First-principles data

compound  symmetry  method  result
V3OF7  C2221, #20  r2SCAN+U  EFG tensor eigenvalue V_zz for O -2.84 ×10²¹ V/m²; (V_xx − V_yy)/V_zz at the O site 0.34; absolute value of eQV_zz/h at the oxygen nucleus 1.76 MHz; highest NQR transition frequency for O 0.516 MHz
KBSe4  C2/c, #15  r2SCAN + SOC  energy separation of the spin-split valence bands 0.00 meV; valence-band spin-splitting coefficient α 0.00 eV Å; conduction band spin-splitting energy 0.00 meV; SOC-induced spin-splitting parameter α (conduction band) 0.00 eV Å
Zr3CoN  Cmcm, #63  r²SCAN  distance between the nearest zirconium and nitrogen atoms 2.28 Å; distance between the nearest zirconium and cobalt atoms 2.63 Å
BaFe2P2  I4/mmm, #139  r²SCAN  volume-specific absorption cross-section σ_abs/V of a small sphere in H₂O (400–700 nm) 18 μm²/μm³; volume-specific absorption cross-section σ_abs/V of a small sphere in H₂O (700–1350 nm) 3.8 μm²/μm³